compound; space group; theory; result
Zr4CoGa12; Im-3m; r²SCAN; "CIE L* 78; a* coordinate in CIELAB color space 1; color parameter b* 0.00; C* 1"
RuLa3C3; Cmcm, No. 63; r²SCAN; ρλ along the worst axis 61.0 ×10⁻¹⁶ Ω m²